Within r2SCAN+rVV10, Ru_3/SiO<sub>2</sub>(101) (α-cristobalite, 4.9 NH<sub>2</sub> nm⁻²) (most stable structure located, not reacted with the substrate) (remark: this method missed its lab check; may include a change of the surface itself; an atom lies within the surface; includes the cost of raising sunken adatoms to the surface; rests on an intact structure that is metastable against reacting with the surface; the surface is metastable, as it has a lower form) is found to have a cluster binding energy per atom vs. separated adatoms on the surface (positive = bound) of 1.08 eV and an E<sub>detach</sub> (one atom to an isolated adatom) of 1.68 eV.
3C-SiC (space group F-43m) doped with 1.8×10²¹ cm⁻³ Al occupying 3.7% of the Si sites (neutral dopants in a periodic supercell, undoped r2SCAN lattice parameters, without SOC) was studied in r2SCAN (remark: not checked against measurements), where its Fermi level position below the valence band maximum of the undoped host at the same hole concentration with a jellium background equals 0.179 eV.
Within B2GP-PLYP-D3(BJ)//ωB97X-D3(BJ), the gas-phase dissociative ionization e⁻ + GeH2FCl → GeH2F + Cl⁺ + 2 e⁻ (remark: not checked against measurements) is found to have a thermodynamic threshold (T = 0 K) of 17.06 eV.
Re on Hf's site in monoclinic HfO2 (space group P21/c) (net spin 2 μB at charge -1 and 3 μB at charge -2) was studied in HISS (remark: one charge is never the lowest (negative U); the spin is unsure; this method missed its lab check), where its (2−/−) charge transition level above the VBM equals 6.01 eV and its (2−/−) charge transition level below the CBM equals 0.56 eV.
Pentakis(dimethylamido)tantalum adsorbed on Co (0001), bare (lateral cell area: 0.84 nm²) was studied in transition-state theory on optB88-vdW//r2SCAN+rVV10 (remark: not checked against measurements; crowded by its periodic images), where its molecular desorption activation energy from the local Arrhenius slope at 250 °C equals 1.45 eV, its log10 of the first-order rate constant for molecular desorption in s⁻¹ at 150 °C equals 1.2, its log10 of the first-order rate constant for molecular desorption in s⁻¹ at 250 °C equals 4.6, its log10 of the first-order rate constant for molecular desorption in s⁻¹ at 350 °C equals 6.8 and its log10 of the first-order rate constant for molecular desorption in s⁻¹ at 450 °C equals 8.4.
Within r2SCAN, an O atom (bonded to 2 In and 1 Zn; 3.66 Å from the defect) at interstitial H (charge -1; as a hydroxyl; nearest metals Ga at 2.5 Å, In at 2.7 Å, Ga at 2.8 Å, In at 3.0 Å and Zn at 3.1 Å) in amorphous indium gallium zinc oxide with an atomic ratio of In:Ga:Zn = 1:1:2 (remark: not checked against measurements; a learned potential made the glass; the structure isn't a minimum in HSE06; metals trap two of the electrons, and in HSE06 such forms are almost never as stable as charge +1; includes a lasting rearrangement of the glass; without the cell's charged background, about 0.2 eV higher per unit of positive charge; with the core hole its sign may differ) is found to have an O 1s binding energy shift in the initial-state approximation, relative to the O mean in the pristine film of -0.37 eV and an initial-state contribution to the O 1s binding energy shift, referenced to the same atom with no defect present of 0.47 eV.
*NH<sub>3</sub> → *NH<sub>2</sub> + *H on the Al/Ni-terminated NiAl(110) facet was studied in optB88-vdW//rev-vdW-DF2 (remark: not checked against measurements), where its energy change of the surface reaction, each species adsorbed on its own equals 0.11 eV.
IrCp(CO) adsorbed on Ir(211) was studied in rev-vdW-DF2 (remark: this method missed its lab check), where its E<sub>form</sub> using solid Ir and CH<sub>4</sub>, H<sub>2</sub>O and H<sub>2</sub> gases as references equals 4.41 eV.
The etch step (*N)SiF3 + HF(g) + NH3(g) → *NH + NH3(g) + SiF4(g) (HF breaking the last Si-N back bond, with NH3 as the proton's relay; once the site has reacted with 2 HF; the site also has a dative bond to *NH2) on Si<sub>3</sub>N<sub>4</sub> (amorphous, surface NH<sub>2</sub>: 4.3 nm⁻², surface NH: 4.3 nm⁻²) (Si site with initial bond lengths Si–F 1.61, 1.61 and 1.63 Å, Si–N 1.73 and 2.15 Å, cleavage of the 1.73 Å bond, 1.16 nm² surface cell) was studied in r2SCAN+rVV10 (remark: this method missed its lab check on barriers; a higher saddle may lie on the way; its edge-sharing tetrahedra may be unusually reactive; one patch of a glass that a learned potential made; one site of one small amorphous model; the surface is metastable, as it has a lower form), where its forward barrier from the adsorbed state equals 1.00 eV and its barrier height relative to the separated reactants equals -0.39 eV.
A substitutional Bi impurity at the Zn site (Bi<sub>Zn</sub>) in inverse spinel Zn<sub>2</sub>SnO<sub>4</sub> (space group P4<sub>1</sub>22) (Wyckoff position 4c, coordinated by 4 O at an average distance of 1.99 Å) was studied in r2SCAN with HSE06 band edges, where its E<sub>ZPL</sub> (electron capture, initial charge +2) equals 2.45 eV, its reorganization energy for electron capture by the q = +2 defect equals 0.58 eV, its mean phonon energy ħω for electron capture at q = +2 equals 75 meV, its S (Huang–Rhys, lower bound) for e⁻ capture at q = +2 equals 7.7, its classical energy barrier to non-radiative electron capture by the defect in charge state +2 equals 1.52 eV and its FWHM at 300 K of the luminescence from electron capture by a centre of charge +2 equals 0.52 eV.
the acid dissociation [CeF4(H2O)2]⁻ ⇌ [CeF4(OH)(H2O)]²⁻ + H⁺ in aqueous solution was studied in LC-ωPBE-D3(BJ)/SMD//B3LYP-D4 with no outer waters and a literature proton hydration energy (remark: the same calculation in ωB97M-V/SMD missed its lab check; the method's mean absolute error on like measurements is 4.1 log units), where its acid dissociation constant (pKa) at 25 °C equals 17.9.
rutile TiO<sub>2</sub> with 2 Ti replaced by Ga and 1 oxygen vacancy in a supercell of 8 formula units (coherent epitaxial (101) film on RuO<sub>2</sub>, most stable of the arrangements tested, P1 structure) was studied in LDA (remark: not checked against measurements; for one orientation of the dopants), where its ΔE<sub>strain</sub> relative to the unstrained structure equals 14.3 meV per formula unit, its mean biaxial stress (negative if compressive) equals -4.7 GPa, its film in-plane strain set through the basal cell parameter (positive in tension) equals -2.62 % and its strain applied to the film plane via the c lattice parameter (tension positive) equals 4.46 %.